- α-cristobalite SiO2(101) surface with a single-silanol density of 4.9 nm⁻², reaction O-Co(C5H5)* + H2 → O-CoH* + CpH (co-reactant's ligand exchange; following O-H* + CoCp2 → O-Co(C5H5)* + CpH; the grafted Co is bonded to one O and one OH of the surface), cell cross-section 1.63 nm² parallel to the surface: r²SCAN+rVV10 (remark: its electronic state is in doubt; the reference surface isn't in its lowest form) zero-point correction to the transition-state energy (relative to the separated reactants) 0.15 eV, zero-point correction to the adsorption energy before reaction 0.20 eV, zero-point correction to the reaction energy (from the separated reactants to the separated products) 0.14 eV
- gas-phase reaction Ir(hfac)(CO) + H2O → IrH(hfac)(OH)(CO), hfac: hexafluoroacetylacetonate: r²SCAN-D4//ωB97X-D3(BJ) (remark: the same calculation in ωB97M-V missed its lab check on transition metals' reaction enthalpies) reaction enthalpy at 298 K -134.1 kJ/mol
- Si vacancy near the interface of a SiO2 layer on 4H-SiC(11-20), 0.7 Å deep in the 4H-SiC at interface 1, bonded to 3 C atoms and 1 O atoms: r²SCAN (remark: one site in one model; one charge is only metastable; the same calculation in HSE06 missed its lab check) transition level above valence band of 4H-SiC (-2/-3) 2.67 eV
- amorphous In-Ga-Zn oxide (In:Ga:Zn = 1:2:1), O atom (bonded to 1 In, 1 Ga and 1 Zn; 3.03 Å from the defect) at an O vacancy holding one H (charge +1; as H on metal; the missing O was bonded to 1 In and 2 Ga; nearest metals Ga at 1.6 Å, Ga at 2.8 Å, In at 2.8 Å, In at 2.9 Å and Zn at 3.2 Å): LAK on r²SCAN geometries (remark: such values missed their lab check; a learned potential made the glass) quadrupole coupling C_Q of ¹⁷O 4.81 MHz
- 2H-AlN, boron–vacancy defect pair (BAl–VN), net magnetization 1 μB (q = +2), 0 μB (q = +1): r²SCAN (remark: this method missed its lab check) transition level above valence band (+2/+1) 0.91 eV, transition level below conduction band (+2/+1) 3.99 eV
- dissociation of adsorbed Ir(cyclo[CCH2CH2CHCHCH2CH2CH]) into Ir* and cyclo[CCH2CH2CHCHCH2CH2CH]* on Ir(100): RPBE//rev-vdW-DF2 (remark: a much lower path may exist; an earlier saddle may be higher; further bonds break past the saddle) activation barrier from the adsorbed reactant 1.67 eV
- amorphous In-Ga oxide (In:Ga = 3:1), O atom (bonded to 4 In at 2.09 to 2.26 Å), defect-free, quenched sample 8: LAK on r²SCAN geometries (remark: such values missed their lab check; a learned potential made the glass) quadrupole coupling C_Q of ¹⁷O 2.67 MHz
- monoclinic ZrO2, fluorine–silicon defect pair (FO–SiZr), charge 0, spin 1/2, on the O site with 4 Zr at a mean 2.21 Å, about C1 symmetry, nucleus: O with 1 Si at 1.68 Å and 2 Zr at 2.15 Å, 1.68 Å from the atom with the most spin: HSE (remark: this charge is never the stable one) isotropic ¹⁷O hyperfine coupling a -28.3 MHz, axial ¹⁷O hyperfine coupling b (A∥ = a + 2b) -7.95 MHz, quadrupole coupling eQVzz/h of ¹⁷O 2.38 MHz, field-gradient asymmetry η 0.85, net spin on the atom (in its Voronoi cell) 0.046 electrons, net s spin on the atom (in its PAW sphere) 0.003 electrons